{"formula": "H elimination from adsorbed cyclo[C(CHCH2)CCHCHCH] to adsorbed cyclo[C(CHCH2)CCCHCH] plus adsorbed H on the Al-terminated NiAl(100) surface", "xc": "harmonic transition-state theory on r²SCAN+rVV10//rev-vdW-DF2", "remark": "the same calculation in rev-vdW-DF2 missed its lab check on barriers", "log10 kf(200 °C) in s⁻¹": -0.1, "log10 kf(300 °C) in s⁻¹": 2.3, "log10 kf(400 °C) in s⁻¹": 3.9, "common logarithm of the rate constant of the back reaction in s⁻¹ per site, at 300 °C and unit coverages": 0.3}
{"formula": "reaction Mo(C6H6)* → Mo(cyclo[CCHCHCHCHCH])* + H* on Si-terminated Mo5Si3(110)", "xc": "harmonic transition-state theory on optB88-vdW//rev-vdW-DF2", "remark": "the same calculation in rev-vdW-DF2 missed its lab check on barriers", "log10 kf(200 °C) in s⁻¹": -4.5, "log10 kf(300 °C) in s⁻¹": -1.5, "log10 kf(400 °C) in s⁻¹": 0.5, "common logarithm of the rate constant of the back reaction in s⁻¹ per site, at 300 °C and unit coverages": 4.5}
{"formula": "reaction Ti(CH2)(CH3)Cp2* → Ti(CH3)Cp2* + CH2* on Si/Ti-terminated Ti5Si3(0001)", "xc": "harmonic transition-state theory on RPBE//rev-vdW-DF2", "remark": "a bond is so stretched that an adsorbate may be little more than its pieces; the program warned about an electronic state; an adsorbate's ring lies on the surface, and has nearly left its metal; the barrier may be far too high, as the path may not begin at the reactant's lowest pose", "log10 kf(200 °C) in s⁻¹": 7.7, "log10 kf(300 °C) in s⁻¹": 8.6, "log10 kf(400 °C) in s⁻¹": 9.2}
{"formula": "reaction Ru(acac)2(CO)2* + O* → Ru(acac)2(CO)* + CO2* on Ru(10-11)", "case": "acac: acetylacetonate", "xc": "harmonic transition-state theory on optB88-vdW//rev-vdW-DF2", "remark": "the same calculation in rev-vdW-DF2 missed its lab check on barriers; the barrier may be far too high, as the path may not begin at the reactant's lowest pose; only an estimate, as no saddle converged", "200 °C forward rate constant per site at unit coverages, log10(k/s⁻¹)": -5.4, "300 °C forward rate constant per site at unit coverages, log10(k/s⁻¹)": -2.0, "400 °C forward rate constant per site at unit coverages, log10(k/s⁻¹)": 0.4, "common logarithm of the rate constant of the back reaction in s⁻¹ per site, at 300 °C and unit coverages": 1.8}
{"formula": "SiH3CH3* → SiH2CH3* + H* over RuSi(110) in the CsCl structure type, Ru/Si-terminated, carrying 6.2 CO/nm²", "case": "0.97 nm² cell", "xc": "harmonic transition-state theory on RPBE//rev-vdW-DF2", "remark": "it may split as it lands", "log10 kf(200 °C) in s⁻¹": 6.2, "log10 kf(300 °C) in s⁻¹": 7.4, "log10 kf(400 °C) in s⁻¹": 8.3}
{"formula": "Al(CH3)3I(a) → Al(CH3)3(a) + I(a) on Al-terminated Al3Ta(110) predosed to a coverage of 8.6 C atoms/nm²", "case": "1.4 nm² cell", "xc": "harmonic transition-state theory on r²SCAN+rVV10//rev-vdW-DF2", "remark": "the same calculation in rev-vdW-DF2 missed its lab check on clean surfaces' barriers; the surface itself rearranges; the layer rearranges into a lower form than its reference; an adsorbate has partly split; the layer has a lower arrangement that the search missed; counts from the reactant's rearranged layer; may include a further rebuilding of the surface; the saddle is mainly another motion than the bond's breaking", "log10 kf(200 °C) in s⁻¹": 11.2, "log10 kf(300 °C) in s⁻¹": 11.4, "log10 kf(400 °C) in s⁻¹": 11.6}
{"formula": "MoO(OH)I2* → MoO2I2* + H* on Mo(111)", "xc": "harmonic transition-state theory on RPBE//rev-vdW-DF2", "log10 kf(200 °C) in s⁻¹": 1.1, "log10 kf(300 °C) in s⁻¹": 3.2, "log10 kf(400 °C) in s⁻¹": 4.6}
{"formula": "reaction O2* → 2 O* on Al/Cu-terminated η2-CuAl(001) (axes b < c < a)", "xc": "harmonic transition-state theory on rev-vdW-DF2", "remark": "this method missed its lab check on barriers; the saddle has no imaginary mode on a rigid slab; it probably has a faster way to split; the saddle is mainly another motion than the bond's breaking", "log10 kf(200 °C) in s⁻¹": 12.1, "log10 kf(300 °C) in s⁻¹": 12.1, "log10 kf(400 °C) in s⁻¹": 12.2, "common logarithm of the rate constant of the back reaction in s⁻¹ per site, at 300 °C and unit coverages": -22.1, "common logarithm of the reaction probability per molecule striking the surface from the gas at 300 °C": 0.0}
{"formula": "elementary step HCN* → CN* + H* at the Al/Ru-terminated (110) surface of RuAl", "xc": "harmonic transition-state theory on rev-vdW-DF2", "remark": "this method missed its lab check on barriers", "log10 kf(200 °C) in s⁻¹": 4.5, "log10 kf(300 °C) in s⁻¹": 6.2, "log10 kf(400 °C) in s⁻¹": 7.3, "common logarithm of the rate constant of the back reaction in s⁻¹ per site, at 300 °C and unit coverages": 6.2, "common logarithm of the reaction probability per molecule striking the surface from the gas at 300 °C": 0.0}
{"formula": "Si2Cl6 decomposition (Si2Cl6* → 2 SiCl3*) on Si-terminated NbSi2(10-12) predosed with 3.3 N(CH3)2 per nm²", "case": "1.53 nm² cell", "xc": "harmonic transition-state theory on RPBE//rev-vdW-DF2", "remark": "an adsorbed state may be short-lived; the surface itself rearranges; the layer rearranges into a higher form than its reference, and a lower one may exist; the search may have missed a lower arrangement of the layer; a lower path, on which other bonds change too, may exist; only an estimate, as no saddle converged; may be too fast, as any rise to the separated fragments isn't counted; the reactant is unbound in this method, so this means little", "log10 kf(200 °C) in s⁻¹": -31.0, "log10 kf(300 °C) in s⁻¹": -23.7, "log10 kf(400 °C) in s⁻¹": -18.5}
{"formula": "cleavage of SiCl4* into SiCl3* and Cl* on CoSi(100) with Co/Si termination and 1.9 preadsorbed Cp per nm²", "case": "1.56 nm² cell", "xc": "harmonic transition-state theory on optB88-vdW//rev-vdW-DF2", "remark": "the same calculation in rev-vdW-DF2 missed its lab check on clean surfaces' barriers; DFT didn't follow the whole path; may be too fast, as any rise to the separated fragments isn't counted", "log10 kf(200 °C) in s⁻¹": 8.4, "log10 kf(300 °C) in s⁻¹": 9.1, "log10 kf(400 °C) in s⁻¹": 9.6}
{"formula": "Hf(NH)F2* + H* → Hf(NH)F* + HF* on HfN(100) (Hf/N termination)", "xc": "harmonic transition-state theory on r²SCAN+rVV10//rev-vdW-DF2", "remark": "the same calculation in rev-vdW-DF2 missed its lab check on barriers; freeing the products takes more than this barrier; a lower minimum lies just before the saddle; a reactant or product has no intact minimum", "200 °C forward rate constant per site at unit coverages, log10(k/s⁻¹)": -19.6, "300 °C forward rate constant per site at unit coverages, log10(k/s⁻¹)": -13.9, "400 °C forward rate constant per site at unit coverages, log10(k/s⁻¹)": -9.9}